Calculated properties

a-SiO2 with 4.1 surface OH sites per nm², band of the symmetric C-H stretch of CH3 bonded to N (2 modes per cell) at the reacting site before the step O-H* + (O)2Hf(NEtMe)2* → (O)3Hf(NEtMe)* + HNEtMe (earlier: Hf(NEtMe)4 binds at O-H and loses NEtMe as HNEtMe, then the grafted group loses NEtMe as HNEtMe to another O-H), 1.5 nm² per periodic cell by r2SCAN+rVV10 (remark: not checked against measurements; one small patch, and a learned potential made the glass) -> I_IR per cell (E ⊥ surface) 100 km/mol